Within DFT (PBEsol), intermetallic MnFePd3Ni3 (Amm2) (+1.5% biaxial strain in the (001) plane) is found to have a lattice constant a of 3.737 Å, a lattice constant b of 7.557 Å, a lattice constant c of 7.187 Å, a density of 9.919 g/cm³, a mean distance to the nearest neighbour of 2.548 Å and a shortest distance from Ni to its first shell of neighbours of 2.536 Å.
Within DFT (PBEsol), TaNbC (tantalum niobium carbide) (P2/m) (+1% biaxial strain in the (001) plane) is found to have a lattice constant a of 4.982 Å, a lattice constant b of 3.133 Å, a lattice constant c of 5.333 Å, a density of 11.40 g/cm³, a mean distance to the nearest neighbour of 2.176 Å and a shortest distance from C to its first shell of neighbours of 2.175 Å.
Within r2SCAN meta-GGA, intermetallic Ag5CuSn2 (Pmm2) (+0.5% uniaxial strain along [010]) is found to have a lattice constant a of 4.728 Å, a lattice constant b of 5.925 Å, a lattice constant c of 5.176 Å, a density of 9.625 g/cm³, a mean distance to the nearest neighbour of 2.894 Å and a shortest distance from Sn to its first shell of neighbours of 2.876 Å.
In experiments on ZnTe (P63mc), a = 4.31, c = 7.09 Å (hexagonal high-temperature form, high-temperature form, above 430 C). In experiments on ZnTe (zincblende, F-43m), the density is 5.72 g/cm³ (300 K). wurtzite ZnTe (P63mc) was studied in DFT (PBEsol), where its lattice constant a equals 4.278 Å, its lattice constant c equals 7.044 Å, its density equals 5.740 g/cm³ and its mean distance to the nearest neighbour equals 2.626 Å.
WMoS3Se (P3m1) (-3% uniaxial strain along [1-100]) was studied in PBE+D3(BJ), where its lattice constant a equals 3.116 Å, its lattice constant c equals 24.64 Å, its density equals 7.159 g/cm³, its mean distance to the nearest neighbour equals 2.403 Å, its shortest distance from W to its first shell of neighbours equals 2.384 Å and its longest distance from W to its first shell of neighbours equals 2.528 Å.
Within DFT (PBEsol), Mg3HgSTe3 (Pmm2) (+0.5% uniaxial strain along [100]) is found to have a lattice constant a of 4.474 Å, a lattice constant b of 8.959 Å, a lattice constant c of 6.162 Å, a density of 4.628 g/cm³, a mean distance to the nearest neighbour of 2.629 Å and a shortest distance from S to its first shell of neighbours of 2.445 Å.
ZnSnO3 (zinc tin oxide) (R32) was studied in DFT (PBE), where its lattice constant a equals 5.346 Å, its lattice constant c equals 14.42 Å, its density equals 6.478 g/cm³, its mean distance to the nearest neighbour equals 2.056 Å, its shortest distance from Zn to its first shell of neighbours equals 2.050 Å and its longest distance from Zn to its first shell of neighbours equals 2.050 Å.
Measurements on Cd (P63/mmc) at ambient pressure find a density of 8.7 g/cm³ (298 K). Measurements on Cd (hexagonal close-packed, P63/mmc) at ambient pressure find a = 2.979, c = 5.617 Å. hcp Cd (at 2 GPa) was studied in DFT (PBEsol), where its lattice constant a equals 2.951 Å, its lattice constant c equals 5.369 Å, its density equals 9.220 g/cm³, its mean distance to the nearest neighbour equals 2.951 Å, its shortest distance from Cd to its first shell of neighbours equals 2.951 Å and its longest distance from Cd to its first shell of neighbours equals 3.179 Å.
InGa5N6 (indium gallium nitride) (Cm) (+2% uniaxial strain along [001]) was studied in r2SCAN meta-GGA, where its lattice constant a equals 16.87 Å, its lattice constant b equals 3.229 Å, its lattice constant c equals 5.385 Å, its density equals 6.199 g/cm³, its mean distance to the nearest neighbour equals 1.966 Å and its shortest distance from N to its first shell of neighbours equals 1.915 Å.
La2YLuO6 (lanthanum yttrium lutetium oxide) (Pm) was studied in DFT (PBE), where its lattice constant a equals 6.225 Å, its lattice constant b equals 3.890 Å, its lattice constant c equals 6.346 Å, its density equals 6.904 g/cm³, its mean distance to the nearest neighbour equals 2.250 Å and its β of the conventional cell equals 93.49 °.
Pt3SSe5 (P3m1) was studied in PBE+D3(BJ), where its lattice constant a equals 3.741 Å, its lattice constant c equals 14.31 Å, its density equals 9.689 g/cm³, its mean distance to the nearest neighbour equals 2.502 Å, its shortest distance from Se to its first shell of neighbours equals 2.509 Å and its longest distance from Se to its first shell of neighbours equals 2.520 Å.
Within DFT (PBE), intermetallic Co2AlBi (P21) (-1% uniaxial strain along [010]) is found to have a lattice constant a of 4.924 Å, a lattice constant b of 4.915 Å, a lattice constant c of 5.003 Å, a density of 9.708 g/cm³, a mean distance to the nearest neighbour of 2.480 Å and a shortest distance from Al to its first shell of neighbours of 2.407 Å.